DFT results

Task: estimate the r2SCAN result for LaSi3 (Pm-3m).
Answer: elastic constant C33 126.0 GPa, elastic constant C44 56.33 GPa, highest zone-centre vibration of the computed cell 256.3 cm⁻¹, Poisson's ratio (Hill average) 0.231, longitudinal speed of sound in a polycrystal 5.530 km/s and transverse speed of sound in a polycrystal 3.272 km/s

Q: What does HSE06 give for MgHg2ZnTe4 (P-4m2) (on the lattice of CdHg2ZnTe4)?
A: The elastic constant C33 is 52.71 GPa, the elastic constant C44 is 22.01 GPa, the Poisson's ratio (Hill average) is 0.314, the longitudinal speed of sound in a polycrystal is 3.142 km/s, the transverse speed of sound in a polycrystal is 1.635 km/s and the elastic Debye temperature is 168.7 K.